Simulation summary

crystal & symmetry & functional & result \\
\hline
HgMnF2 & R-3m, rhombohedral & r2SCAN+U+rVV10 & mercury 5d density of states at the Fermi energy per eV per mercury atom 0.00; manganese 3d density of states at the Fermi energy per eV per manganese atom 0.00; fluorine 2p density of states at the Fermi energy per eV per fluorine atom 0.00 \\
Y4Co4Ga & C2/m, monoclinic & r2SCAN meta-GGA & minimum Co–Co interatomic distance 2.25 Å; d_NN(Co–Ga) 2.46 Å; d_NN(Y–Co) 2.87 Å \\